Computed values

formula  space group  case  method  remark  result  experiment
YSi(111)/PbTe(100) stack  -  -  r2SCAN+rVV10  this method failed a lab check: work of separation  work of separation 1.07 J/m²  -
Bi2Se3O10(110) with a trigonal La2O3(0001) overlayer  -  -  r2SCAN+rVV10 with HSE06 band edges  -  valence offset (film less substrate) 1.25 eV  -
CdxMg1−xSe (x = 0.4375)/MgS0.0625Se0.4375Te0.5 heterostructure on CdSe(110)  -  -  HSE06 + spin-orbit coupling  -  electron barrier from the first layer into the second 0.917 eV; hole barrier from the first layer into the second -0.327 eV; theoretical first layer's gap 2.321 eV; theoretical second layer's gap 2.911 eV  -
NbGa3(001)/BaMg2As2(0001) stack  -  -  r2SCAN+rVV10  -  shortest distance across 2.58 Å; interface dipole 1.55 eV  -
CuAl on ZnSe(001)  -  -  r2SCAN  -  interface energy 0.93 J/m²  -
TiH2/SiGe(100)  -  -  r2SCAN with HSE06 band edges  this method failed its lab check  electron barrier 0.50 eV; hole barrier 0.53 eV  -
P21/c Ba2Bi2O5(10-1) on P-3m1 CaCd2P2(0001)  -  -  r2SCAN+rVV10 with HSE06 band edges  -  valence offset (film less substrate) -1.84 eV; conduction offset (film less substrate) -0.73 eV  -
YPt2(111)/ZnV2O6(10-1) stack  -  -  r2SCAN+rVV10  -  shortest distance across 2.12 Å; interface dipole -1.75 eV  -
R-3m Bi3Se4(0001) on P63/mmc WSe2(0001)  -  -  r2SCAN+rVV10  -  shortest distance across 3.56 Å; interface dipole 0.04 eV  -
PbSe (lead selenide)  No. 225  -  dielectric-dependent hybrid r2SCAN  -  theoretical band gap with spin-orbit coupling 0.40 eV  band gap = 0.27 eV (approximate)
MgF2(100)/CaTiO3(001) stack  -  -  r2SCAN+rVV10  -  work of separation 1.75 J/m²; shortest distance across 2.01 Å; interface dipole 1.41 eV  -
amorphous Al2O3/crystalline MoAlN2 interface, with 7 interfacial O atoms per nm²  -  -  r2SCAN  a learned potential made the glass  work function of the parted electrode 5.466 eV  -
β-(AlxGa1−x)2O3 (x = 0.125)/β-(AlxGa1−x)2O3 (x = 0.625) heterostructure on β-Ga2O3(010)  -  -  a dielectric-dependent hybrid + spin-orbit coupling  this method failed a lab check: barrier for holes  hole barrier from the first layer into the second 0.111 eV  -
ferroelectric orthorhombic ZrO2(210)/WC(11-20) stack  -  -  r2SCAN+rVV10  this method missed its lab check  static permittivity of the film's bulk crystal along the normal 22.7; electronic permittivity of the film's bulk crystal along the normal 5.02  -
Zr3Si2/AlGaAs2(110)  -  -  r2SCAN  -  interface energy 0.75 J/m²  -
Te in place of Si at the interface of C54-TiSi2(010) on Si(001)  -  1.35×10¹⁴ per cm²  HSE06  a nearly equal site gives another shift; an idealized interface; the same calculation in r2SCAN failed its lab check  shift of the electron barrier (doped less clean) -0.02 eV  -
PbBr2(001) with a GaAs(111)B overlayer  -  -  r2SCAN+rVV10 with HSE06 band edges  -  valence offset (film less substrate) 2.07 eV  -
amorphous Nb0.9Hf0.1O2.45 on a 4H-SiC substrate  -  -  r2SCAN with hybrid band edges  a learned potential made the glass  hole barrier 2.574 eV  -
ScAs(100)/SrTa2O6(100) stack  -  -  r2SCAN+rVV10  -  shortest distance across 2.16 Å; interface dipole 1.06 eV  -
HfAl3 on ZnO(000-1)  -  -  r2SCAN  -  interface energy -2.77 J/m²  -
amorphous LaYO3 on InGaAs2  -  -  r2SCAN  a learned potential made the glass; this method failed its lab check  insulator density 5.471 g/cm³; insulator's optical permittivity 3.926  -
NaMgAs(001) with a NiSb(10-10) overlayer  -  -  r2SCAN+rVV10 with HSE06 band edges  this method failed a lab check: a barrier's change between two metals on one substrate  electron barrier 1.24 eV; hole barrier 0.52 eV  -
C2/m Ni3Sn4(20-1) on Pnma YCuS2(001)  -  -  r2SCAN+rVV10 with HSE06 band edges  this method failed a lab check: a barrier's change between two metals on one substrate  electron barrier 1.06 eV; hole barrier 1.59 eV  -
LaPd5/AlGaN2(0001)  -  -  r2SCAN  -  interface energy 0.98 J/m²  -